DFT results

[PBEsol ΔSCF on r2SCAN+rVV10 geometries] AlN(10-10), with one NH2 on each top Al and one H on each top N, N atom (bonded to 2 C and Hf; accepting an H bond from N; one of 3 alike) of intact adsorbed Hf(NMe2)4, coverage 1.08 per nm² (remark: not checked against measurements): core-level N 1s binding-energy shift (relative to N bonded to 2 C and Hf in gaseous Hf(NMe2)4) = -1.48 eV
[r2SCAN ΔSCF on r2SCAN+rVV10 geometries] fluorine-passivated Si(100)-2×1 surface with a single F on every dimer atom, Al atom (bonded to 3 C, and to F of the surface) of intact adsorbed AlMe3, 0.85 nm⁻² coverage (remark: not checked against measurements; at best metastable, as a reacted form is lower): core-level Al 2p3/2 binding-energy shift (relative to Al bonded to 3 C in gaseous AlMe3) = -1.24 eV, initial-state part of the Al 2p3/2 shift (relative to Al bonded to 3 C in gaseous AlMe3) = 0.26 eV, final-state (screening) part of the Al 2p3/2 shift (relative to Al bonded to 3 C in gaseous AlMe3) = -1.50 eV
[r2SCAN] RhAl (Pm-3m), Cr on Al's site: Bader charge of Cr = 0.89 e, magnetic moment of Cr = 3.18 μB, relaxation volume = 1.7 Å³, shortest Cr-Rh distance = 2.62 Å, shortest Cr-Al distance = 2.95 Å
[PBEsol ΔSCF on HSE06 geometries] Al₂O₃-covered, arsenic-terminated In₀.₅Ga₀.₅As(001), As atom (bonded to 1 As at 2.44 Å, 1 Al at 2.46 Å, 1 Ga at 2.60 Å and 1 In at 2.70 Å; 4.3 Å from the defect's centre; 1.2 Å into the In0.5Ga0.5As from the interface) at a regular As-As bond with added 2 H (charge +2; 1.1 Å into the In0.5Ga0.5As from the interface) in a stack (remark: atoms' shifts narrowly missed their lab check; one small model of the interface; the alloy is an ordered stand-in; atoms move off their sites): core-level As 3d binding-energy shift (relative to the same atom without the defect) = 1.34 eV, initial-state part of the As 3d shift (relative to the same atom without the defect) = 1.29 eV, final-state (screening) part of the As 3d shift (relative to the same atom without the defect) = 0.05 eV